Formula & Case & Method & Remark & Mean size of the quadrupole coupling C_Q of ⁷¹Ga (over all) [MHz] & Mean size of the quadrupole coupling C_Q of ⁷¹Ga (over the 4 bonded to 4 O) [MHz] & Mean size of the quadrupole coupling C_Q of ⁷¹Ga (over the 3 bonded to 5 O) [MHz] \\
\hline
amorphous 5:1:3 indium-gallium-zinc oxide & 8 Ga atoms, no defects, quench #6 & HSE06 on r2SCAN geometries & such values missed their lab check; a learned potential made the glass & 18.3 & 17.9 & 18.0 \\